Calculated properties

| Crystal | Space group | Case | Method | Result |
|---|---|---|---|---|
| Ag$_2$PdPt$_5$ | Immm | -0.8% uniaxial strain along [001] | EAM (force field) | E(ε) − E(0) 0.362 meV per atom; uniaxial stress (tension positive) -0.969 GPa |
| cobalt monoboride | Pnma | +3% shear strain between [001] and [010] | MACE-MPA-0 (machine-learned potential) | E(ε) − E(0) 4.019 meV per atom; shear stress component 5.526 GPa |